First-principles data

We ran HSE06 on a sheet of WMoO6 (-0.8% biaxial strain in its plane) (remark: doubtful) and found that its ionization energy is 9.25 eV.
We ran HSE12s on a 2D slab of ordered SnSe0.5Te0.5 (biaxial in-plane strain ε = +1%) and found that its ionization energy is 4.61 eV.
We ran SCAN on a 2D slab of tin disulfide (biaxial in-plane strain ε = +1%) and found that its ionization energy is 7.19 eV.
When a 2D slab of SnMgSSe (biaxial in-plane strain ε = +1.5%) is calculated with WC (remark: doubtful), the ionization energy is 5.77 eV.
We ran r2SCAN+D3(BJ) on a 2D slab of TiSn3Se8 (uniaxial strain εyy = +1.5%, y in-plane and ⊥ shortest lattice vector) and found that its ionization energy is 6.05 eV.
We ran PBEsol on a 2D slab of Ga4TeSeS2 (uniaxial strain εxx = -0.75%, x ∥ shortest lattice vector) (remark: doubtful) and found that its ionization energy is 5.48 eV.
When a 2D slab of Sn3S4Se2 is calculated with PBEsol, the ionization energy is 6.15 eV.
We ran LDA on a 2D slab of GaB3N2P2 (uniaxial strain εyy = -2%, y in-plane and ⊥ shortest lattice vector) (remark: doubtful: the cell may not be fully relaxed) and found that its ionization energy is 5.47 eV.